With r2SCAN-D4//ωB97X-D3(BJ), we obtain for the gas-phase ion-pair formation e⁻ + CF3CH=CHF → CF3CHCF⁺ (rearranged) + H⁻ + e⁻ (parent molecule: (E)-1,3,3,3-tetrafluoropropene) (remark: not checked against measurements) an E$_{th}$ (thermochemical, 0 K) of 10.80 eV.

With PBE0-D3(BJ)//ωB97X-D3(BJ), we obtain for the gas-phase dissociative ionization e⁻ + TiCl3(O2CH) → TiCl2(O2CH) + Cl⁺ + 2 e⁻ (remark: not checked against measurements) an E$_{th}$ (thermochemical, 0 K) of 16.17 eV.

With ωB97M-V//ωB97X-D3(BJ), we obtain for dissociative electron attachment to gas-phase BCl(NH$_{2}$)$_{2}$ yielding Cl⁻ and B(NH$_{2}$)$_{2}$ (remark: not checked against measurements) an E$_{th}$ (thermochemical, 0 K) of 1.81 eV.

With r2SCAN-D4//ωB97X-D3(BJ), we obtain for NH$_{2}$⁻ formation from B(NH$_{2}$)$_{2}$ by gas-phase DEA with loss of neutral B(NH$_{2}$) (remark: not checked against measurements) an E$_{th}$ (thermochemical, 0 K) of 3.63 eV.

With r2SCAN-D4//ωB97X-D3(BJ), we obtain for the gas-phase dissociative ionization e⁻ + Mg(NH2)(NEt2) → Mg(NEt2) + NH2⁺ + 2 e⁻ (remark: not checked against measurements) an E$_{th}$ (thermochemical, 0 K) of 14.46 eV.

With r2SCAN-D4//ωB97X-D3(BJ), we obtain for the gas-phase ion-pair formation e⁻ + SiCl3(StBu) → SiCl2(StBu)⁺ + Cl⁻ + e⁻ (remark: not checked against measurements) an E$_{th}$ (thermochemical, 0 K) of 7.80 eV.

Calculations on the process e⁻ + GeF(NH$_{2}$) → GeF⁻ + NH$_{2}$ (DEA, gas phase) with CCSD(T)//ωB97X-D3(BJ) (remark: not checked against measurements) yield an E$_{th}$ (thermochemical, 0 K) of 2.93 eV.

Calculations on the gas-phase dissociative electron attachment e⁻ + IrCp(CO)(NH3) → IrCp(CO)⁻ + NH3 with ωB97M-V//ωB97X-D3(BJ) (remark: not checked against measurements) yield an E$_{th}$ (thermochemical, 0 K) of -0.01 eV.